DFT results

At the r2SCAN with HSE06's opening level, an a-SiO2/mostly crystalline HfO2 interface with a 50/50 Be/Nb mixed-oxide layer (remark: a learned potential made the glass) shows a calculated Eg(slab) of 4.375 eV.

According to r2SCAN+rVV10, Pmmn Cu3Sn(001) on Pnma CoB(110) has a work of separation of 2.90 J m⁻², a closest atomic contact across the interface of 2.07 Å and a ΔΦ (film relative to the substrate) of -0.68 eV.

At the r2SCAN+rVV10 with HSE06 band edges level, tetragonal ZnGeP2(110) on a monoclinic ZrSe3(001) substrate shows a VBM of the film relative to the substrate of 0.37 eV and a CBM of the film relative to the substrate of 1.29 eV.

At the r²SCAN level, AuGa on InP(110) shows an interfacial energy σ of 0.65 J m⁻².